First-principles data

According to harmonic transition-state theory on rev-vdW-DF2, the dissociation of adsorbed SiH2SiH2 into 2 adsorbed SiH2 on Ru/Si-terminated CsCl-type RuSi(110) (remark: this method missed its lab check on barriers) has a log₁₀(k_−1/s⁻¹), reverse step, per site with θ = 1 for each reacting adsorbate, T = 300 °C of 8.8.

At the harmonic transition-state theory on rev-vdW-DF2 level, the reaction AlFI3* → AlFI2* + I* on Al/Ir-terminated IrAl(110) (remark: this method missed its lab check on barriers; the saddle has no imaginary mode on a rigid slab; the barrier may be too low, as DFT didn't follow the whole path) shows a log₁₀(k_−1/s⁻¹), reverse step, per site with θ = 1 for each reacting adsorbate, T = 300 °C of 7.1.

According to harmonic transition-state theory on optB88-vdW//rev-vdW-DF2, the conversion of adsorbed Mo(CH3)I3 and adsorbed hydrogen into adsorbed MoI3 and adsorbed CH4 on Mo(110) (remark: the same calculation in rev-vdW-DF2 missed its lab check on barriers; a bond is so stretched that an adsorbate may be little more than its pieces; the path may rise further; only an estimate, as no saddle converged) has a log₁₀(k_−1/s⁻¹), reverse step, per site with θ = 1 for each reacting adsorbate, T = 300 °C of 4.2.

At the harmonic transition-state theory on r²SCAN+rVV10//rev-vdW-DF2 level, the reaction Ti(N(CH3)2)3(Cp)* → Ti(CH3NCH2)(N(CH3)2)2(Cp)* + H* on Al-terminated Al3Ti(110) (remark: the same calculation in rev-vdW-DF2 missed its lab check on barriers; may include the slab's own magnetism) shows a log₁₀(k_−1/s⁻¹), reverse step, per site with θ = 1 for each reacting adsorbate, T = 300 °C of 5.2.

According to harmonic transition-state theory on RPBE//rev-vdW-DF2, the dissociation of adsorbed SiHCl3 into adsorbed SiHCl2 and Cl on Ir(111) (remark: it probably has a faster way to split; the saddle is mainly another motion than the bond's breaking) has a log₁₀(k_−1/s⁻¹), reverse step, per site with θ = 1 for each reacting adsorbate, T = 300 °C of -3.1 and a common logarithm of the reaction probability per molecule striking the surface from the gas at 300 °C of -16.4.

According to harmonic transition-state theory on r²SCAN+rVV10//rev-vdW-DF2, SiH4* dissociation to SiH3* + H* on Si/Ru(0001) with 11.8 Si atoms/nm² (1.02 nm² cell) (remark: the same calculation in rev-vdW-DF2 missed its lab check on clean surfaces' barriers; the surface itself rearranges; the layer rearranges into a lower form than its reference; the layer has a lower arrangement that the search missed) has a log₁₀(k_−1/s⁻¹), reverse step, per site with θ = 1 for each reacting adsorbate, T = 300 °C of -3.6.

According to harmonic transition-state theory on RPBE//rev-vdW-DF2, the reaction CCHCHCHC* → CHCHCHC* + C* on Al/Sc-terminated Al3Sc(111) (remark: an adsorbed atom has sunk below the surface) has a log₁₀(k_−1/s⁻¹), reverse step, per site with θ = 1 for each reacting adsorbate, T = 300 °C of 0.1.

According to harmonic transition-state theory on r²SCAN+rVV10//rev-vdW-DF2, the reaction Al(iPr-amd)I2* → AlI2* + iPr-amd* on Al/Co-terminated CoAl(110) (iPr-amd: N,N'-diisopropylacetamidinate) (remark: the same calculation in rev-vdW-DF2 missed its lab check on barriers; a bond is so stretched that an adsorbate may be little more than its pieces; only an estimate, as no saddle converged; the slab's lower magnetic state isn't used; further bonds break past the saddle) has a log₁₀(k_−1/s⁻¹), reverse step, per site with θ = 1 for each reacting adsorbate, T = 300 °C of -12.8.